Calculated properties

1. Ca2Zn2I [P6_3/mmc]: phonons alone in PBEsol, at 300 K electronic mean free path ℓ at T = 300 K 7.2 nm
2. Fe4GaB4 [Immm]: r²SCAN B0 229 GPa